When the gas-phase dissociation AsH(NEt2)2⁺ → AsH(NEt2) + NEt2⁺ (rearranged) is calculated with ωB97M-V//ωB97X-D3(BJ) (remark: not checked against measurements), the dissociation energy at 0 K is 0.18 eV.
We ran ωB97M-V//ωB97X-D3(BJ) on the gas-phase dissociation VHEt3⁺ (rearranged) → VEt3 + H⁺ (remark: not checked against measurements) and found that its dissociation energy at 0 K is 10.01 eV.
We ran ωB97M-V//ωB97X-D3(BJ) on the gas-phase dissociation Cu(acac)(NH3)⁻ (in loosely held pieces) → Cu(NH3)⁻ (as loosely held pieces) + acac (acac: acetylacetonato) (remark: not checked against measurements; the ion is at best metastable; a dipole-bound anion wouldn't show in this basis) and found that its dissociation energy at 0 K is 2.65 eV.
When the gas-phase dissociation Te(OiPr)2⁻ → Te(OiPr) + OiPr⁻ is calculated with ωB97M-V//ωB97X-D3(BJ) (remark: not checked against measurements), the dissociation energy at 0 K is 1.86 eV.